Within DFT (r2SCAN), CaLa4N4 [I4/m, No. 87] is found to have an interband imaginary permittivity ε″ at 3 eV of 7.0 and an interband imaginary permittivity ε″ at 5 eV of 6.0.

CN2S2Y6 [C2/m, No. 12] was studied in DFT (r2SCAN), where its interband imaginary permittivity ε″ at 3 eV equals 4.3 and its interband imaginary permittivity ε″ at 5 eV equals 5.3.

Within DFT (r2SCAN), IrNb12Rh3 [Pmmm, No. 47] is found to have an interband imaginary permittivity ε″ at 3 eV of 19 and an interband imaginary permittivity ε″ at 5 eV of 13.

Within DFT (r2SCAN), CaGa2In6 [C2/m, No. 12] is found to have an interband imaginary permittivity ε″ at 0.5 eV of 169, an interband imaginary permittivity ε″ at 0.75 eV of 97, an interband imaginary permittivity ε″ at 1 eV of 79, an interband imaginary permittivity ε″ at 1.25 eV of 58, an interband imaginary permittivity ε″ at 1.5 eV of 45 and an interband imaginary permittivity ε″ at 2 eV of 22.

Within DFT (r2SCAN), Pt3RhSb4Sr2 [P-4m2, No. 115] is found to have an interband imaginary permittivity ε″ at 3 eV of 7.9 and an interband imaginary permittivity ε″ at 5 eV of 8.1.

Within DFT (r2SCAN), In6Ir6Sr [Immm, No. 71] is found to have an interband imaginary permittivity ε″ at 3 eV of 8.7 and an interband imaginary permittivity ε″ at 5 eV of 8.2.

Within r2SCAN+rVV10, AgGaHg2Se4 [I-42m, No. 121] is found to have an interband imaginary permittivity ε″ at 3 eV of 5.0 and an interband imaginary permittivity ε″ at 5 eV of 6.8.

Within DFT (r2SCAN), IrLa3Sr [Imma, No. 74] is found to have an interband imaginary permittivity ε″ at 3 eV of 9.6 and an interband imaginary permittivity ε″ at 5 eV of 4.8.

GdP2Tc2 [I4/mmm, No. 139] was studied in DFT (r2SCAN), where its interband imaginary permittivity ε″ at 0.5 eV equals 32, its interband imaginary permittivity ε″ at 0.75 eV equals 31, its interband imaginary permittivity ε″ at 1 eV equals 24, its interband imaginary permittivity ε″ at 1.25 eV equals 18, its interband imaginary permittivity ε″ at 1.5 eV equals 11 and its interband imaginary permittivity ε″ at 2 eV equals 14.

CuHfPd [P4/nmm, No. 129] was studied in DFT (r2SCAN), where its interband imaginary permittivity ε″ at 3 eV equals 14 and its interband imaginary permittivity ε″ at 5 eV equals 12.

Within DFT (r2SCAN), BRu3 [Cmcm, No. 63] is found to have an interband imaginary permittivity ε″ at 3 eV of 23 and an interband imaginary permittivity ε″ at 5 eV of 9.7.

AlCuPd3 [Cmcm, No. 63] was studied in DFT (r2SCAN), where its interband imaginary permittivity ε″ at 0.5 eV equals 61, its interband imaginary permittivity ε″ at 0.75 eV equals 45, its interband imaginary permittivity ε″ at 1 eV equals 32, its interband imaginary permittivity ε″ at 1.25 eV equals 25, its interband imaginary permittivity ε″ at 1.5 eV equals 18 and its interband imaginary permittivity ε″ at 2 eV equals 14.